crystal, space group, method, result
yttrium silver sulfide (YAgS₂), P2/m, r2SCAN, effective mass of electrons 0.84 m_e
bismuth ruthenium oxide (Bi₇Ru₃O₁₈), Cm, r2SCAN, slope of E_g versus pressure -78.9 meV/GPa; theoretical dE_g/d ln V 6.82 eV; theoretical dE_g^dir/d ln V 4.27 eV; d ln μ/d ln V of the magnetic moment μ 0.24; incompressibility K 86.5 GPa
KCu₄(PO₄)₃, P-1, r2SCAN+U, enthalpy of formation -1.89 eV atom⁻¹
intermetallic Mg₂PtIn, P6₃/mmc, r2SCAN, PDOS(E_F) of platinum 5d orbitals per eV per atom of Pt 0.15; PDOS(E_F) of indium 5s orbitals per eV per atom of In 0.057; PDOS(E_F) of indium 5p orbitals per eV per atom of In 0.60